| crystal | symmetry | method | result |
|---|---|---|---|
| tetragonal Sr₂ScO₃Cl | P4̄2₁m | r2SCAN+rVV10 | shear modulus 47 GPa; Young's modulus 119 GPa |
| triclinic Na₂OsF₇ | P1̄ | DFT-r2SCAN | theoretical least direct gap 1.55 eV |
| orthorhombic TiCu₃P₂ | Pmn2₁ | r2SCAN+rVV10 | density 6.31 g/cm³; cohesive energy 4.50 eV/atom; states at Fermi level 0.478 per eV per atom |
| rhombohedral Zr₃Ti₂Mn₃ | R3m | DFT-r2SCAN | largest atomic moment 3.03 μB; magnetisation 0.07 T; size of the spin polarisation at Fermi level 8 % |
| orthorhombic Ta₂₄Os₅Au₃ | C222 | DFT-r2SCAN | density 17.69 g/cm³; energy above competing phases -17 meV/atom; cohesive energy 7.85 eV/atom; states at Fermi level 0.44 per eV per atom |
| Sc3Co3Sn2Ge | P-62m | DFT-r2SCAN | volume 17 Å³ per atom |
| orthorhombic Mn₂SiN₃ | Cmc2₁ | DFT-r2SCAN | bulk modulus 166 GPa |
| tetragonal Y₂Mn₂O₃S₂ | I4̄m2 | DFT-r2SCAN | formation energy -2.6 eV per atom |
| KCrTe2 | Fd-3m | r2SCAN+rVV10 | shear modulus 25 GPa; Young's modulus 63 GPa |
| triclinic Bi₂CuInO₆ | P1 | r2SCAN+rVV10 | theoretical least direct gap 0.78 eV |
| tetragonal Mn₄CoIr | P4/mmm | DFT-r2SCAN | shear modulus 92 GPa; Young's modulus 225 GPa |
| Ru3B4 | R-3m | DFT-r2SCAN | density 8.60 g/cm³; energy above competing phases 29 meV/atom; cohesive energy 6.57 eV/atom; states at Fermi level 0.22 per eV per atom |